Calculated properties

NiSe3Si (space group C2/m) | r2SCAN + spin-orbit coupling | valence spin splitting: 0.00 meV | valence spin splitting coefficient α: 0.00 eV Å | conduction spin splitting: 0.00 meV | conduction spin splitting coefficient α: 0.00 eV Å
Na2O3Zn2 (space group P43212) | r2SCAN + spin-orbit coupling | valence spin splitting: 5 meV | valence spin splitting coefficient α: 0.13 eV Å | conduction spin splitting: 0.00 meV
SrTiTeO6 (space group P-31c) | r2SCAN + spin-orbit coupling | valence spin splitting: 0.00 meV | valence spin splitting coefficient α: 0.00 eV Å | conduction spin splitting: 0.00 meV | conduction spin splitting coefficient α: 0.00 eV Å
BaAl(BO3)F2 (space group P63/m) | r2SCAN + spin-orbit coupling | valence spin splitting: 0.00 meV | valence spin splitting coefficient α: 0.00 eV Å | conduction spin splitting: 0.00 meV | conduction spin splitting coefficient α: 0.00 eV Å
AgI4 (space group P1) | r2SCAN + spin-orbit coupling | valence spin splitting: 55 meV | conduction spin splitting: 6 meV | conduction spin splitting coefficient α: 0.11 eV Å
AgF11Ta2 (space group Ibam) | r2SCAN + spin-orbit coupling | valence spin splitting: 0.00 meV | valence spin splitting coefficient α: 0.00 eV Å | conduction spin splitting: 0.00 meV | conduction spin splitting coefficient α: 0.00 eV Å
C15H12CrN2O2S2 (space group P-1) | r2SCAN + spin-orbit coupling | valence spin splitting: 0.00 meV | valence spin splitting coefficient α: 0.00 eV Å | conduction spin splitting: 0.00 meV | conduction spin splitting coefficient α: 0.00 eV Å
RbAuGeS3 (space group C2/m) | r2SCAN + spin-orbit coupling | valence spin splitting: 0.00 meV | valence spin splitting coefficient α: 0.00 eV Å | conduction spin splitting: 0.00 meV | conduction spin splitting coefficient α: 0.00 eV Å
GeO4Pt (space group P2/m) | r2SCAN + spin-orbit coupling | valence spin splitting: 0.00 meV | valence spin splitting coefficient α: 0.00 eV Å | conduction spin splitting: 0.00 meV | conduction spin splitting coefficient α: 0.00 eV Å
FH8N2O3P (space group Pna21) | r2SCAN + spin-orbit coupling | valence spin splitting: 0.00 meV | conduction spin splitting: 0.00 meV
ZnAl4As4Se (space group R3m) | r2SCAN + spin-orbit coupling | valence spin splitting: 0.00 meV | conduction spin splitting: 0.00 meV
Rb4NaTl3Br8 (space group R-3m) | r2SCAN + spin-orbit coupling | valence spin splitting: 0.00 meV | valence spin splitting coefficient α: 0.00 eV Å | conduction spin splitting: 0.00 meV | conduction spin splitting coefficient α: 0.00 eV Å
MgRbTe3Y (space group Cmcm) | r2SCAN + spin-orbit coupling | valence spin splitting: 0.00 meV | valence spin splitting coefficient α: 0.00 eV Å | conduction spin splitting: 0.00 meV | conduction spin splitting coefficient α: 0.00 eV Å
Ba3InO6Rh (space group R-3c) | r2SCAN + spin-orbit coupling | valence spin splitting: 0.00 meV | valence spin splitting coefficient α: 0.00 eV Å | conduction spin splitting: 0.00 meV | conduction spin splitting coefficient α: 0.00 eV Å
Cl6HfLi2 (space group P-31c) | r2SCAN + spin-orbit coupling | valence spin splitting: 0.00 meV | valence spin splitting coefficient α: 0.00 eV Å | conduction spin splitting: 0.00 meV | conduction spin splitting coefficient α: 0.00 eV Å
IInS4Sb2 (space group C2/m) | r2SCAN + spin-orbit coupling | valence spin splitting: 0.00 meV | valence spin splitting coefficient α: 0.00 eV Å | conduction spin splitting: 0.00 meV | conduction spin splitting coefficient α: 0.00 eV Å
H10O18S2Zn7 (space group P-1) | r2SCAN + spin-orbit coupling | valence spin splitting: 0.00 meV | valence spin splitting coefficient α: 0.00 eV Å | conduction spin splitting: 0.00 meV | conduction spin splitting coefficient α: 0.00 eV Å
I2O2Sr3 (space group C2/m) | r2SCAN + spin-orbit coupling | valence spin splitting: 0.00 meV | valence spin splitting coefficient α: 0.00 eV Å | conduction spin splitting: 0.00 meV | conduction spin splitting coefficient α: 0.00 eV Å
B13C2Li (space group Imma) | r2SCAN + spin-orbit coupling | valence spin splitting: 0.00 meV | valence spin splitting coefficient α: 0.00 eV Å | conduction spin splitting: 0.00 meV | conduction spin splitting coefficient α: 0.00 eV Å
Sr2SnSbAs (space group P21/m) | r2SCAN + spin-orbit coupling | valence spin splitting: 0.00 meV | valence spin splitting coefficient α: 0.00 eV Å | conduction spin splitting: 0.00 meV | conduction spin splitting coefficient α: 0.00 eV Å
NaPS4Tl2 (space group I-42m) | r2SCAN + spin-orbit coupling | valence spin splitting: 0.00 meV | conduction spin splitting: 47 meV | conduction spin splitting coefficient α: 0.40 eV Å
Rb2Li3Br5 (space group C2/m) | r2SCAN + spin-orbit coupling | valence spin splitting: 0.00 meV | valence spin splitting coefficient α: 0.00 eV Å | conduction spin splitting: 0.00 meV | conduction spin splitting coefficient α: 0.00 eV Å
C8H10CdCl2N4 (space group Pc) | r2SCAN + spin-orbit coupling | valence spin splitting: 0.00 meV | conduction spin splitting: 0.00 meV
CaBi2F12 (space group P-1) | r2SCAN + spin-orbit coupling | valence spin splitting: 0.00 meV | valence spin splitting coefficient α: 0.00 eV Å | conduction spin splitting: 0.00 meV | conduction spin splitting coefficient α: 0.00 eV Å
O4PtSn (space group C2/m) | r2SCAN + spin-orbit coupling | valence spin splitting: 0.00 meV | valence spin splitting coefficient α: 0.00 eV Å | conduction spin splitting: 0.00 meV | conduction spin splitting coefficient α: 0.00 eV Å
Br8NaPb2Sb (space group P2/m) | r2SCAN + spin-orbit coupling | valence spin splitting: 0.00 meV | valence spin splitting coefficient α: 0.00 eV Å | conduction spin splitting: 0.00 meV | conduction spin splitting coefficient α: 0.00 eV Å
C12H14O3 (space group P-1) | r2SCAN + spin-orbit coupling | valence spin splitting: 0.00 meV | valence spin splitting coefficient α: 0.00 eV Å | conduction spin splitting: 0.00 meV | conduction spin splitting coefficient α: 0.00 eV Å
Cs2Rb3Br5 (space group C2/m) | r2SCAN + spin-orbit coupling | valence spin splitting: 0.00 meV | valence spin splitting coefficient α: 0.00 eV Å | conduction spin splitting: 0.00 meV | conduction spin splitting coefficient α: 0.00 eV Å
InS2Tl-III (space group P63/mmc) | r2SCAN + spin-orbit coupling | valence spin splitting: 0.00 meV | valence spin splitting coefficient α: 0.00 eV Å | conduction spin splitting: 0.00 meV | conduction spin splitting coefficient α: 0.00 eV Å
C11H24N2O4 (space group P1) | r2SCAN + spin-orbit coupling | valence spin splitting: 2 meV | conduction spin splitting: 0.00 meV
C20H14O2 (space group P-1) | r2SCAN + spin-orbit coupling | valence spin splitting: 0.00 meV | valence spin splitting coefficient α: 0.00 eV Å | conduction spin splitting: 0.00 meV | conduction spin splitting coefficient α: 0.00 eV Å
RbLi2Sb (space group Pmmn) | r2SCAN + spin-orbit coupling | valence spin splitting: 0.00 meV | valence spin splitting coefficient α: 0.00 eV Å | conduction spin splitting: 0.00 meV | conduction spin splitting coefficient α: 0.00 eV Å